Simulation summary

SrCaTi2N4 in P4mm
functional: PET-OMat-S (machine-learned potential)
shear modulus (VRH average): 48.43 GPa
Young's modulus (Voigt–Reuss–Hill average): 128.8 GPa
elastic stiffness constant C11: 178.2 GPa
elastic stiffness constant C12: 150.1 GPa
elastic stiffness constant C13: 74.08 GPa
elastic stiffness constant C33: 193.8 GPa

AlNbO4 in P2/c
functional: PET-OMAD-S (machine-learned potential)
shear modulus (VRH average): 81.62 GPa
Young's modulus (Voigt–Reuss–Hill average): 216.1 GPa
Voigt-Reuss-Hill Poisson ratio ν_VRH: 0.324
aggregate compressional wave velocity VP: 7.862 km/s
transverse acoustic velocity vT in polycrystalline form: 4.012 km/s
Debye temperature derived from elastic moduli: 620.4 K

AlCu2AgO4 in I-42m
functional: PET-OMat-S (machine-learned potential)
shear modulus (VRH average): 29.10 GPa
Young's modulus (Voigt–Reuss–Hill average): 80.07 GPa
elastic stiffness constant C11: 214.2 GPa
elastic stiffness constant C12: 134.9 GPa
elastic stiffness constant C13: 102.7 GPa
elastic stiffness constant C33: 86.76 GPa

Ga4InNAs4 in R3m
functional: PET-MAD-S 1.6 (machine-learned potential)
shear modulus (VRH average): 41.79 GPa
Young's modulus (Voigt–Reuss–Hill average): 105.0 GPa
elastic stiffness constant C11: 136.4 GPa
elastic stiffness constant C12: 42.21 GPa
elastic stiffness constant C13: 35.18 GPa
elastic stiffness constant C33: 149.8 GPa